Calculated properties

Compound & Symmetry & System & Method & Remark & Result & experiment \\
\hline
BrH5Sn2Tl2 & #123 & at 1 GPa & WC & doubtful & mean density of states in a window of roughly ±0.2 eV centred on EF 0.107 states/eV per atom & - \\
Hf2O6Zr & #164 & at 2.5 GPa & PBEsol & - & cell volume per atom 11 Å³ per atom & - \\
GeSi4Sn & #44 & - & HSE06@PBE & - & theoretical bandgap energy 0.8 eV & - \\
ordered Zr0.25Ti0.75Si & #6 & at 2 GPa & LDA & - & theoretical bandgap energy 0.0 eV & - \\
Ba3ZrPbSnO9 & Amm2 & - & TPSS & - & average electron effective mass 0.25 m0 & - \\
6H-SeZn & #186 & +3% uniaxial strain along [1-100], other dimensions held & RPBE & - & hole conductivity effective mass (directional harmonic mean) 0.261 m0 & unstrained SeZn (zincblende, F-43m): hole mass 0.6 m_e (300 K) \\
O6Pb2TiZr & #99 & P4mm order with 67% unlike pairs & r²SCANh & - & theoretical bandgap energy 3.5 eV & - \\
wurtzite Si0.5Ge0.5 & - & +3% biaxial strain in the (0001) plane, other dimensions held & Tersoff (force field) & - & min. optical phonon freq. at Γ (imag. as negative) 120.8 cm-1 & - \\